First-principles data

MgHfNi2P2 (space group Pmn21) / DFT-r2SCAN / magnetic moment 0.00 μB/atom